First-principles data

L21 GaNi₂Mn by PBEsol (remark: without LO-TO splitting) -> highest zone-center phonon frequency 261 cm-1